Calculated properties

At the r²SCAN+rVV10 level, PtNi$_{2}$CrN (P4/mmm) (remark: doubtful: it includes the strain energy of another functional's geometry) shows an energy of mixing from Ni3PtN and Cr3PtN in the Pm-3m structure of -134.9 meV/atom.